Calculated properties

[DFT (PBEsol)] beta-BiFeO₃ in Pnma, no. 62 (remark: not the ground state): N(E) within ~0.4 eV of EF = 0.635 states/eV per atom, spin polarization near the Fermi level = -56.16 %, highest spin magnetic moment among all atomic sites = 2.936 μB; vs experimental value: BiFeO3 (perovskite, R3c): ordered moment = 3.7 μB (for Fe, neutron diffraction)
[r2SCAN meta-GGA] MgSc5Mn3Ni3 in Imm2: N(E) within ~0.4 eV of EF = 0.839 states/eV per atom, spin polarization near the Fermi level = -31.82 %, highest spin magnetic moment among all atomic sites = 3.788 μB
[r2SCAN meta-GGA] tetragonal Ru₅Sn₂Si in I4/mmm, no. 139 (remark: doubtful: it relaxed to a cell whose proportions differ from the given one's by over 8%): N(E) within ~0.4 eV of EF = 0.649 states/eV per atom, spin polarization near the Fermi level = 18.83 %, highest spin magnetic moment among all atomic sites = 1.771 μB
[r2SCAN meta-GGA] tetragonal Ag₄In₃SbO₄S₄ in I4mm, no. 107: N(E) within ~0.4 eV of EF = 0.214 states/eV per atom
[BLYP] gamma-tungsten oxide (W₁₈O₄₉), +1.5% equibiaxial strain in (001): N(E) within ~0.4 eV of EF = 0.190 states/eV per atom
[rVV10] LuNi2Ge2 in I4/mmm: N(E) within ~0.4 eV of EF = 0.695 states/eV per atom
[DFT-LDA] trigonal ordered TiSe₁.₂Te₀.₈ in P3̄m1, no. 164: N(E) within ~0.4 eV of EF = 0.511 states/eV per atom
[DFT-LDA] Sn2As2Te5 in P3m1, P3m1 order with 36% unlike pairs: N(E) within ~0.4 eV of EF = 0.203 states/eV per atom